Computed values

At the r2SCAN level, monoclinic (P21/c) ZrO2 with La on 6.25% of the cation sites and compensating vacancies on 1.56% of the O sites (clamped to the polar phase's (111) plane at +1% biaxial strain, in its own lowest orientation, one quasi-random Zr30La2O63 cell) (remark: not checked against measurements) shows a mean static dielectric constant at fixed strain of 22.5, a static permittivity normal to the film at fixed strain, with its long axis at about 55° to the film's normal, its twofold axis at about 55° to the film's normal and the normal within its obtuse angle of 23.6, a one third of the trace of the optical dielectric tensor of 4.99, a smallest eigenvalue of the static ε_r tensor at zero strain change of 19.8, an intermediate principal value of the clamped static dielectric tensor of 23.2 and an ε_max^S (static, largest principal value) of 24.5.
According to HSE06 on r²SCAN geometries, an In atom (neighbours O at 2.02, 2.04, 2.05 and 2.08 Å; nearest metal Zn at 3.01 Å; 3.99 Å from the defect) at an O vacancy (charge +1; the missing O was bonded to 1 In, 2 Ga and 1 Zn; nearest metals In at 1.8 Å, Ga at 2.1 Å, Zn at 2.1 Å, Ga at 2.2 Å and In at 3.8 Å) in amorphous In-Ga-Zn oxide (In:Ga:Zn = 3:1:2) (remark: not checked against measurements; a learned potential made the glass; it may ionize in a larger cell; this method's Ga and In couplings were 30 to 70% too small in two measured radicals; the isotropic part lacks core polarization; this form is never the stable one in HSE06) has an isotropic part of the ¹¹⁵In hyperfine tensor of 88.0 MHz, a ¹¹⁵In hyperfine interaction along the principal axis of weakest coupling of 86.0 MHz, a second-strongest principal hyperfine coupling to the indium-115 nucleus of 86.0 MHz and a principal hyperfine parameter A_ii of ¹¹⁵In (largest in magnitude) of 91.0 MHz.
According to transition-state theory on optB88-vdW//r²SCAN+rVV10, the reaction Ru(tmm)(CO)3 → Ru(tmm)(CO)2* + CO (Ru(tmm)(CO)3 = tricarbonyl(trimethylenemethane)ruthenium) at a full inhibitor layer of acetic acid (bound by AcOH + OH* → C2H3O2* + H2O; 3.9 per nm²) on amorphous Ta2O5 with 4.7 OH/nm² (A = 1.27 nm², P = 10 Pa) (remark: not checked against measurements; an unconfirmed saddle; one patch of a glass that a learned potential made; the reference layer relaxed to a lower form; the separated products may be too high; the slab has a lower form; with estimated vibrations) has a base-10 logarithm of the per-site net rate in s⁻¹ at 150 °C, assuming no competing reactions of -8.6, a base-10 logarithm of the per-site net rate in s⁻¹ at 250 °C, assuming no competing reactions of -7.1 and a base-10 logarithm of the per-site net rate in s⁻¹ at 350 °C, assuming no competing reactions of -6.0.
At the HSE06 level, interstitial F next to interstitial H in α-quartz SiO2 (P3221) (charge +1, spin 1/2, about C1 symmetry, nucleus: O with 2 Si at 1.60 to 1.63 Å, 2.45 Å from the atom with the most spin) (remark: HSE06, which gave the structure, may spread the hole too far) shows a principal component of A(¹⁷O) with the smallest absolute value of 11.2 MHz, a principal component of A(¹⁷O) with the second-largest magnitude of 11.3 MHz, a principal component of A(¹⁷O) with the largest absolute value of -24.5 MHz and a core-polarization contribution to the ¹⁷O isotropic hyperfine coupling constant of 9.77 MHz.
According to RPBE at r²SCAN's lattice, the V_Si–H_i center in 4H-SiC (P63mc) (4H polytype, charge -2, C1 but nearly Cs symmetry, local vibrational mode: the highest of 3, mainly a stretch of C-H) has a mode frequency (harmonic) of 2922 cm⁻¹.
According to r²SCAN + a Boltzmann size-effect model, β-MoB (Cmcm) (monocrystalline with (010) top facet, current flow in the plane of that facet and normal to [001], zero surface specularity) (remark: not checked against measurements; its bulk resistivity comes from a calculation that missed its lab check) has an electrical resistivity as a 5 nm thin film at 295 K of 25.4 uOhm cm, an electrical resistivity as a 10 nm thin film at 295 K of 20.7 uOhm cm and an electrical resistivity as a 20 nm thin film at 295 K of 18.4 uOhm cm.
According to r²SCAN+rVV10 + harmonic transition-state theory on rescaled rev-vdW-DF2 geometries and vibrations, outward transport of fluorine atoms at the Mo3Si (110) facet terminated by silicon (1.5 F nm⁻², initial state: lowest-energy site 2.15–4.3 Å deep, final state: lowest-energy site ≤ 2.15 Å deep) (remark: not checked against measurements) has a log10 of the rate coefficient in 1/s at 200 °C of 7.4, a log10 of the rate coefficient in 1/s at 300 °C of 8.4 and a log10 of the rate coefficient in 1/s at 400 °C of 9.0.
According to ωB97M-V//ωB97X-D3(BJ), the reaction MoOBr4(g) → MoBr4(g) + O(g) (remark: not checked against measurements; unsure, as CCSD(T) disagrees) has a bond dissociation energy (BDE) at 0 K of 4.24 eV.
At the HSE06 level, Al adatom on a freestanding 1T-phase ZrS2 monolayer (remark: such values missed their lab check) shows a (+1/+2) defect level above the top of the valence band of 1.06 eV, a (+1/+2) defect level below the bottom of the conduction band of 1.00 eV and a position of the +2/+1 defect transition level relative to E_vac of -6.05 eV.
According to CCSD(T)//ωB97X-D3(BJ), electron-impact dissociative attachment of SnHI gas forming SnI and H⁻ (remark: not checked against measurements) has a thermodynamic energy threshold E_thr at 0 K of 1.75 eV.
According to r²SCAN-D4//ωB97X-D3(BJ), the gas-phase dissociative ionization e⁻ + TaCl5(NCMe) → TaCl4(NCMe) + Cl⁺ + 2 e⁻ (NCMe: acetonitrile) (remark: not checked against measurements) has a thermodynamic energy threshold E_thr at 0 K of 16.75 eV.
According to HSE06 on r²SCAN geometries, an In atom (neighbours O at 2.08, 2.11, 2.20, 2.20 and 2.32 Å; nearest metal Zn at 3.14 Å; 2.27 Å from the defect) at an O vacancy (charge +1; the missing O was bonded to 2 In and 2 Zn; nearest metals Zn at 2.2 Å, In at 2.2 Å, In at 2.3 Å, Zn at 2.5 Å and Zn at 3.5 Å) in amorphous In-Ga-Zn oxide (In:Ga:Zn = 2:1:1) (remark: not checked against measurements; a learned potential made the glass; it may ionize in a larger cell; this method's Ga and In couplings were 30 to 70% too small in two measured radicals; the isotropic part lacks core polarization; this form is never the stable one in HSE06) has an isotropic part of the ¹¹⁵In hyperfine tensor of 936 MHz, a ¹¹⁵In hyperfine interaction along the principal axis of weakest coupling of 906 MHz, a second-strongest principal hyperfine coupling to the indium-115 nucleus of 908 MHz and a principal hyperfine parameter A_ii of ¹¹⁵In (largest in magnitude) of 993 MHz.